| compound | symmetry | case | theory | remark | result |
|---|---|---|---|---|---|
| Nb8Fe | No. 69 | (001) slab, t_film = 20.5 Å | PBEsol | - | mean distance to the nearest neighbour 2.701 Å; distance between the film's outermost nuclei 18.08 Å; shortest distance between two atoms 2.618 Å |
| Ca2MgPd3As4 | No. 115 | point defect Pt_{Pd} (4-fold site), sublattice concentration 1/12 | PBEsol | - | density of states within about 0.4 eV of the Fermi level 0.362 states/eV per atom |
| In2Ta2CO7 | No. 2 | pair in the close arrangement | r2SCAN+D3(BJ) | - | calculated widest gap near the Fermi level 2.130 eV; calculated gap between filled and empty levels 2.130 eV |
| Ba5Bi3 | No. 193 | point defect Te_{Bi}, sublattice concentration 1/12 | r²SCAN | - | lattice constant a 10.23 Å; lattice constant c 8.014 Å; mean distance from the doped site to its 11 nearest neighbours 3.961 Å; change in volume per atom -0.260 % |
| Ti2Ta2Zn | No. 69 | (100) slab, t_film = 5.2 Å | r²SCAN | - | mean distance to the nearest neighbour 2.672 Å; distance between the film's outermost nuclei 3.618 Å; shortest distance between two atoms 2.656 Å |
| In3BN4 | P63mc | Ga substituting for B, 16.7% Ga | DSH | - | calculated widest gap near the Fermi level 1.237 eV; calculated gap between filled and empty levels 1.237 eV |
| Zr5RuFe4 | P4/mmm | (101) surface, 9.3 Å film | PBEsol | - | surface energy 2.69 J/m² |
| Ba2Pt2InPbGe4 | No. 99 | - | HSE06 | - | volume 23.8 Å³ per atom |
| BaZrPd2Sb2 | No. 164 | (10-10) slab, t_film = 11.8 Å | r2SCAN+SOC | doubtful: it includes the strain energy of another functional's geometry | surface energy 0.98 J/m² |
| GaAl4P2As3 | I-4m2 | (100) surface, 5.9 Å film | PET-MAD-S 1.6 (machine-learned potential) | - | surface energy 0.92 J/m² |
| V2Ru3 | No. 139 | point defect Vac_{V}^0, 25-atom supercell, V-rich conditions | HSE06 | doubtful: it includes the strain energy of another functional's geometry | defect formation energy 2.77 eV |
| Y3Rh2NiIn3 | No. 189 | - | HISS | - | density of states within about 0.2 eV of the Fermi level 0.435 states/eV per atom |
| Sr2CaMg3 | P4/mmm | - | r2SCAN+rVV10 | - | density of states within about 0.2 eV of the Fermi level 0.844 states/eV per atom |
| InGa2Al2N5 | Imm2 | neutral In-on-Al antisite, 30-atom cell | HSE06 | - | calculated widest gap near the Fermi level 2.855 eV; calculated gap between filled and empty levels 2.855 eV |
| Cd3Sn3WO12 | No. 146 | - | DSH | - | calculated widest gap near the Fermi level 3.860 eV; calculated gap between filled and empty levels 3.860 eV |
| ScTiAl6 | No. 123 | - | r2SCAN-L | - | density of states within about 0.4 eV of the Fermi level 0.417 states/eV per atom |